First-principles data

CdZnS2 (P-4m2); r²SCAN+rVV10; O2 uptake by weight in the first reaction step: 26.5 %
RbAuTe (Cmcm); r²SCAN+rVV10; O2 uptake by weight in the first reaction step: 3.9 %
PtRuTe4 (Pmn21); r²SCAN; O2 uptake by weight in the first reaction step: 11.9 %
Li4ZrS4 (C2/m); r²SCAN; O2 uptake by weight in the first reaction step: 12.9 %
AgRhP2Se6 (P-31c); r²SCAN+rVV10; O2 uptake by weight in the first reaction step: 2.7 %
Ge2As2Te (Cmc21); r²SCAN+rVV10; O2 uptake by weight in the first reaction step: 7.6 %
Tl3PS4 (R3m); r²SCAN; O2 uptake by weight in the first reaction step: 6.2 %
Pb2S3 (Pnma); r²SCAN+rVV10; O2 uptake by weight in the first reaction step: 25.1 %
mohite (Cu2SnS3); r²SCAN; O2 uptake by weight in the first reaction step: 1.4 %
CsCu4Se3 (P4/mmm); r²SCAN+rVV10; O2 uptake by weight in the first reaction step: 2.6 %